Computed values

perovskite CaTiO3 with 4 Zr for Ti in 8 formula units, one quasi-random cell, stress-free by LDA (remark: not checked against measurements) → E − 0.5 E(perovskite CaTiO$_3$) − 0.5 E(perovskite CaZrO$_3$) 93.6 meV per formula unit